F9LuSc2 in No. 65; PBEsol; shear modulus (Hill average): 39.30 GPa; Young's modulus (Hill average): 103.2 GPa; Poisson's ratio (Hill average): 0.312; longitudinal speed of sound in a polycrystal: 6.420 km/s; transverse speed of sound in a polycrystal: 3.355 km/s
CaP2Zn2 in No. 164; HSE06@PBE; calculated smallest direct gap: 1.923 eV
CHfMoSi in No. 160; PBEsol; volume: 14.0 Å³ per atom
Ge3Si3N8 in R3, -2.4% biaxial strain in the (0001) plane; PBEsol; lattice constant a: 9.183 Å; lattice constant c: 5.853 Å; density: 4.827 g/cm³; mean distance to the nearest neighbour: 1.752 Å; shortest distance from N to its first shell of neighbours: 1.724 Å; longest distance from N to its first shell of neighbours: 1.852 Å
Ba2O6RuTi in No. 225; PBE; volume: 13.0 Å³ per atom
Sn4TiW in No. 43; PBEsol; energy of formation: -0.11 eV per atom
BrNNb in No. 31, lattice fixed to that of NbNCl; rev-vdW-DF2; density of states within about 0.2 eV of the Fermi level: 0.429 states/eV per atom
MoS4W in No. 187, (0001)-plane biaxial strain: +2.25%; r²SCAN+rVV10; volume: 18.7 Å³ per atom
V2SSeTe2 in P3m1; PBE+D3(BJ); density: 6.338 g/cm³; mean distance to the nearest neighbour: 2.541 Å; lattice constant a: 3.331 Å; lattice constant c: 12.76 Å; mean distance from the V site to its 6 nearest neighbours: 2.553 Å
Ti4Ir7Co in C2/m; PBEsol; shortest distance from Ir to its first shell of neighbours: 2.399 Å; longest distance from Ir to its first shell of neighbours: 3.029 Å
Hg2Se3Sn4Te3 in No. 10, P = 4 GPa; r²SCAN; lattice constant a: 7.271 Å; lattice constant b: 4.227 Å; lattice constant c: 10.46 Å; density: 7.731 g/cm³; mean distance to the nearest neighbour: 2.855 Å; mean distance from the Hg site to its 6 nearest neighbours: 3.014 Å
MnRh2Lu in Fm-3m, on the lattice of MnRh2Ti; r²SCAN+rVV10; net moment: 1.10 μB per atom
Mo3Te8W in No. 187, uniaxial [0001] strain of +2%; rev-vdW-DF2; lattice constant a: 3.530 Å; lattice constant c: 28.71 Å; density: 7.999 g/cm³; mean distance to the nearest neighbour: 2.734 Å; shortest distance from Mo to its first shell of neighbours: 2.732 Å; longest distance from Mo to its first shell of neighbours: 2.733 Å
SbGaNAs in R3m; LDA; energy of formation: 0.04 eV per atom
Bi3SbTe6 in No. 160, (0001)-plane biaxial strain: -1%; rev-vdW-DF2; volume: 33.9 Å³ per atom
Al5BiSb4 in No. 160; PET-OMat-S+D3(BJ) (machine-learned potential); lowest optical phonon at the zone centre (negative if imaginary): 30.82 cm⁻¹
fluorite-type CoSi2 in Fm-3m, at 6 GPa; RPBE; calculated band gap: 0.00 eV
CSiTaV in No. 160, P = 10 GPa; PBE; lattice constant a: 2.985 Å; lattice constant c: 19.23 Å; density: 9.132 g/cm³; mean distance to the nearest neighbour: 2.194 Å; shortest distance from Si to its first shell of neighbours: 2.616 Å; longest distance from Si to its first shell of neighbours: 2.985 Å
InO3Sc in No. 12, P = 10 GPa; PBEsol (remark: without LO-TO splitting); top optical phonon: 704 cm⁻¹
CoGeNiSi in No. 11, (010)-plane biaxial strain: -1%; revPBE; volume: 12.9 Å³ per atom
AuIn3 in No. 71; MACE-MPA-0 (machine-learned potential) (remark: without LO-TO splitting); top optical phonon: 121 cm⁻¹
MgO3Zn2 in No. 44, uniaxial [001] strain of -1.2%; PBEsol; lattice constant a: 3.255 Å; lattice constant b: 9.727 Å; lattice constant c: 4.481 Å; density: 4.753 g/cm³; mean distance to the nearest neighbour: 1.968 Å; shortest distance from O to its first shell of neighbours: 1.961 Å
AsNbSi in No. 129; PBE; energy of formation: -0.60 eV per atom
Al6As2PSb3 in No. 156; PBE (remark: doubtful: it includes the strain energy of another functional's geometry); energy of formation: -0.29 eV per atom